r2SCAN gives interstitial F in InGaZnO4 in P2/m (an ordered alloy) (remark: F_i(+1) can rearrange into a lower defect; F_i can rearrange into a lower defect) a (2+/+) CTL above the VBM of -0.39 eV and a (+/0) CTL above the VBM of -0.15 eV. DD-RSH-CAM gives a V_O center in SrGa2As2O7 in R32, No. 155 (remark: further charges may be stable; The perfect crystal gains by a distortion that a defect or a carrier set off in another calculation, so it is probably unstable at 0 K, and these numbers are for the undistorted form) a (2+/0) CTL above the VBM of 2.22 eV and a (2+/0) CTL below the CBM of 4.87 eV. r2SCAN with HSE06 band edges predicts that a Mg_Li center in Li4CaB10O16(OH)4 in Pnc2, No. 30 (site 4c at 0.32 0.55 0.19) has a (+/−) CTL above the VBM of 4.54 eV and a (+/−) CTL below the CBM of 2.31 eV. r2SCAN with HSE06 band edges gives a Ta_i center in wolframite-type ScTaO4 a (−/2−) CTL above the VBM of 5.24 eV, a (−/2−) CTL below the CBM of 0.57 eV, a (2−/3−) CTL above the VBM of 5.35 eV and a (2−/3−) CTL below the CBM of 0.45 eV. HSE06 predicts that interstitial Y in Y3BiO3 in C2/m (remark: further charges may be stable) has a (0/2−) CTL above the VBM of 0.17 eV and a (0/2−) CTL below the CBM of 0.54 eV. HSE06 predicts that a vanadium-for-Mg substitution in norsethite BaMg(CO3)2 in R-3c, No. 167 has a (2+/+) CTL above the VBM of 0.88 eV, a (2+/+) CTL below the CBM of 5.40 eV, a (+/0) CTL above the VBM of 3.18 eV, a (+/0) CTL below the CBM of 3.10 eV, a (0/−) CTL above the VBM of 5.68 eV and a (0/−) CTL below the CBM of 0.60 eV. HSE06 predicts that Ca on Zr's site next to Sr on Zr's site in monoclinic ZrO2 in P21/c (remark: the host may rearrange around Ca_Zr–Sr_Zr(-2)) has a (2−/4−) CTL above the VBM of 2.07 eV and a (2−/4−) CTL below the CBM of 3.13 eV. r2SCAN with HSE06 band edges predicts that a V_Se center in YAgSe2 in P2_12_12_1, No. 19 (site 4a at 0.23 0.59 0.73) (remark: further charges may be stable) has a (2+/0) CTL above the VBM of 0.70 eV and a (2+/0) CTL below the CBM of 1.36 eV. r2SCAN with HSE06 band edges predicts that a Li_Sr center in Sr3Ga2O6 in I4/mmm, No. 139 (site 4e at 0 0 0.18) (remark: further charges may be stable) has a (0/−) CTL above the VBM of 0.67 eV and a (0/−) CTL below the CBM of 2.18 eV. r2SCAN with HSE06 band edges gives a Sn_Cu center in velikite (Cu2HgSnS4) (remark: further charges may be stable) a (3+/2+) CTL above the VBM of 0.33 eV, a (3+/2+) CTL below the CBM of 0.36 eV, a (2+/+) CTL above the VBM of 0.35 eV, a (2+/+) CTL below the CBM of 0.34 eV, a (+/0) CTL above the VBM of 0.69 eV and a (+/0) CTL below the CBM of 0.00 eV. r2SCAN gives the Ca_Y–Ca_Y complex in cubic Y2O3 a (0/2−) CTL above the VBM of 0.34 eV. HSE06 gives the Cl_O–H_i complex in monoclinic Ga2O3 a (2+/0) CTL above the VBM of 4.13 eV and a (2+/0) CTL below the CBM of 0.06 eV. HSE06 gives a V_Lu center in Lu2Sn2O7 in Fd-3m, No. 227 (remark: further charges may be stable) a (3+/2+) CTL above the VBM of 0.04 eV, a (3+/2+) CTL below the CBM of 4.37 eV, a (2+/0) CTL above the VBM of 0.61 eV, a (2+/0) CTL below the CBM of 3.80 eV, a (0/3−) CTL above the VBM of 1.28 eV and a (0/3−) CTL below the CBM of 3.13 eV. DD-RSH-CAM gives As vacancy in RhSbAs in P21/c a (0/−) CTL above the VBM of 0.00 eV and a (0/−) CTL below the CBM of 0.37 eV. HSE06 gives an Al_Ge center in ordered Ge0.3125Si0.6875 in P1, No. 1 (site 1a at 0.49 0.43 0.69) a (0/−) CTL above the VBM of 0.03 eV and a (0/−) CTL below the CBM of 1.05 eV. HSE06 predicts that a V_Zn center in LiNbO3-type ZnSnO3 (remark: further charges may be stable) has a (0/−) CTL above the VBM of 1.17 eV, a (0/−) CTL below the CBM of 1.97 eV, a (−/2−) CTL above the VBM of 1.17 eV and a (−/2−) CTL below the CBM of 1.97 eV.